crystal & space group & theory & V/N [Å³ per atom] \\
\hline
BiSbSe2Te & P21/m & BEEF-vdW & 33 \\
AlGaPN & I-4m2 & GAM & 13 \\
MgCdPd3Si & R3m & PET-OMat-S (machine-learned potential) & 17 \\
Ag4CaSb2 & R-3m & r2SCAN & 22 \\